Computed values

* YbNi4B (ytterbium nickel boride) (P6/mmm): r2SCAN meta-GGA maximum on-site magnetic moment 0.46 μB, magnetisation μ0M 0.00 T, absolute spin polarisation at the Fermi level 0.0 %, energy advantage of parallel spin alignment over the best alternative arrangement -19 meV per magnetic atom